Computed values

Calculations on Cd₂K₂TeSe₂ (C2/m, #12) with HSE06 hybrid DFT yield a calculated min. direct gap of 1.14 eV, a calculated band-gap energy (incl. SOC) of 1.06 eV and a calculated direct band gap with SOC of 1.09 eV.
Calculations on NpRbSe₂ (R-3m, #166) with HSE06 hybrid DFT yield a calculated min. direct gap of 1.67 eV.